Calculated properties

compound; system; functional; remark; d_min(Cl_molecule–Si_surface) [Å]
clean p(2×2)-reconstructed Si0.5Ge0.5(100) surface with asymmetric dimers; GeCl4 adsorbed, slab cell with a surface area of 1.22 nm²; r²SCAN+rVV10; one random arrangement of the alloy; 3.25